AlInGaBAs4 (Pm), at 1.5 GPa
functional: PBEsol
atomic volume: 21.1 Å3/atom

Ti2AlC (R-3m)
functional: HSE06
remark: without LO-TO splitting
ω_max(Γ): 673 1/cm

ordered BeSiAs1.5P0.5 (C2, no. 5)
functional: LDA
reciprocal of the direction-averaged inverse hole effective mass: 0.259 m0
BeSiP2–BeSiAs2 mixing energy (I-42d endmembers as reference): 3.494 meV/atom

SnSi2 (P3m1, no. 156)
functional: N12
atomic volume: 23.9 Å3/atom

ZnScSe2 (P4/mmm, no. 123)
functional: PBEsol
crystal density: 5.676 g/cc
average nearest-neighbor distance: 2.671 Å
a: 3.777 Å
c lattice constant: 5.503 Å
avg. NN distance at the Zn site (6 neighbors): 2.698 Å

V6RhSi (Pm-3, no. 200)
functional: PBEsol
remark: doubtful
intrinsic resistivity at 300 K: 111.5 uOhm cm

Ti3Cu2 (I4/mmm, no. 139)
functional: HSE12s+SOC
atomic volume: 14.9 Å3/atom

ordered Sn0.5Ge0.25Si0.25 (P-4m2, no. 115), 2 GPa
functional: r²SCAN
atomic volume: 27.1 Å3/atom